With r2SCAN+rVV10, we obtain for diamond(111), with one H on each top C atom, after replacing 4.6 H per nm² by F (in-plane supercell area: 0.88 nm2) (remark: from a provisional projection) a mean ICOHP of the intact back bonds to C before the modification (surface C bonded to 1 F of the added atoms) of -10.78 eV and a mean ICOHP of the intact back bonds to C after the modification (surface C bonded to 1 F of the added atoms) of -10.99 eV.